{"formula": "hexagonal magnesium diboride(10-13) surface", "xc": "r²SCAN", "surface energy [J/m²]": 2.00}
{"formula": "Zr2AuN", "sg": "Cmcm", "xc": "r²SCAN", "K0 [GPa]": 180}
{"formula": "germanium(IV) selenide (GeSe2)", "sg": "Fdd2", "case": "(110) slab", "xc": "the study of adsorption in HSE06 (starting from r2SCAN+rVV10's structures)", "E_ads of CO (HSE06) [eV]": -0.03}
{"formula": "Fe14AlSi", "sg": "P4/mmm", "xc": "r²SCAN", "K0 [GPa]": 171}
{"formula": "Hg3As4O12I2(001) surface", "sg": "C2/m", "xc": "r2SCAN+rVV10", "surface energy [J/m²]": 0.11}
{"formula": "LiNdTi2O6(001) surface", "sg": "Pmc21", "xc": "r²SCAN", "surface energy [J/m²]": 1.25}
{"formula": "Ni3Pt7B", "sg": "P3m1", "xc": "r²SCAN", "modulus of elasticity in shear [GPa]": 74, "elastic modulus (E) [GPa]": 201}
{"formula": "Li4RhH5", "sg": "I4/m", "xc": "r2SCAN+rVV10", "magnetic moment per atom [μB/atom]": 0.00}
{"formula": "TlGeF3", "sg": "R3m", "xc": "HSE", "computed bandgap [eV]": 3.68}
{"formula": "MgGa3GeP5", "sg": "I-42d", "xc": "r²SCAN", "ΔHf [eV atom⁻¹]": -0.46}
{"formula": "HgSn10As30", "sg": "R-3m", "xc": "r2SCAN+rVV10", "elongation of the equilibrium morphology": 1, "flatness of the minimum-surface-energy crystal shape": 3.51, "relative area of the most exposed facet family in the Wulff construction [%]": 60, "⟨γ⟩_Wulff [J/m²]": 0.31, "5 nm particle formation energy [eV atom⁻¹]": 0.068, "degree of sphericity of the equilibrium crystal habit": 0.69}
{"formula": "Ca3La3Cu16Al7", "sg": "R3m", "xc": "r²SCAN", "magnetic moment per atom [μB/atom]": 0.00}
{"formula": "LiHgGaS3", "sg": "C2221", "xc": "HSE", "magnetic moment per atom [μB/atom]": 0.00}
{"formula": "ZnMnTeO6", "sg": "P-31c", "xc": "r2SCAN+U", "formation energy of a surface O vacancy [eV]": 2.27}
{"formula": "AgPdO3", "sg": "Cmmm", "xc": "r2SCANh", "remark": "the magnetic order is undecided", "largest atom-resolved magnetic moment [μB]": 0.28, "net magnetization [T]": 0.11, "min(E_non-FM) − EFM [meV per magnetic atom]": 2}
{"formula": "Zr2N2Se", "sg": "P-3m1", "xc": "HSE", "computed Eg^dir [eV]": 2.48, "computed band gap with SOC [eV]": 0.97, "ρ [g cm⁻³]": 6.34, "E_hull (compound itself excluded from the hull) [meV per atom]": 15}
{"formula": "Na2Mg7Sn2As8", "sg": "P-4m2", "xc": "r2SCAN+rVV10", "computed bandgap [eV]": 0.66}
{"formula": "Rh3SbTe2(10-12) surface", "sg": "P63/mmc", "xc": "r2SCAN+rVV10", "work function Φ [eV]": 4.78}
{"formula": "Ca6MgCu22", "sg": "Fm-3m", "xc": "r²SCAN", "cell volume per atom [Å3/atom]": 15.8}
{"formula": "CuGa2O3(OH)", "sg": "P21/m", "xc": "r2SCAN+D4", "modulus of elasticity in shear [GPa]": 59, "elastic modulus (E) [GPa]": 155}
{"formula": "CsSi", "sg": "P42/nmc", "case": "(110) surface", "xc": "r2SCAN+rVV10", "electron affinity (semilocal DFT) [eV]": 0.38, "semilocal ionisation potential IP = E_vac − EV [eV]": 2.25}
{"formula": "MgNiInTaO6", "sg": "R3", "xc": "r²SCAN", "cell volume per atom [Å3/atom]": 11.1}
{"formula": "PbLu15Ti16O56", "sg": "R-3m", "xc": "r²SCAN", "ρ [g cm⁻³]": 7.42, "E_hull (compound itself excluded from the hull) [meV per atom]": 28, "cohesive energy (E_coh) [eV atom⁻¹]": 6.94}
{"formula": "Hf15Ti47TaSi", "sg": "Pm", "xc": "r²SCAN", "ΔHf [eV atom⁻¹]": 0.01}